Computed values

compound, space group, method, net spin moment [Bohr magnetons per atom]
Ti5O9, P-1, r²SCAN, 0.14